First-principles data

Y6BiP3Se2 in C2/m by r2SCAN meta-GGA → ρλ figure of merit along the worst transport axis 30.5 ×10⁻¹⁶ Ω m²
La2Cu4Ga3Si in P-4m2 by r2SCAN meta-GGA → optical reflectivity R at 450 nm 50 %, optical reflectivity R at 550 nm 53 %, optical reflectivity R at 633 nm 56 %, optical reflectivity R at 650 nm 58 %
AlTa4C3 MAX phase by r2SCAN meta-GGA → electric field gradient (EFG) V_zz at aluminum nuclei -3.89 ×10²¹ V/m², aluminum electric field gradient (EFG) asymmetry parameter 0.00, abs(C_Q) for Al 13.8 MHz, Al NQR frequency ν_NQR (highest line) 4.13 MHz
Y5Te in P4/mmm, no. 123 by r2SCAN meta-GGA → interband imaginary permittivity ε″ at 3 eV 8.5, interband imaginary permittivity ε″ at 5 eV 7.1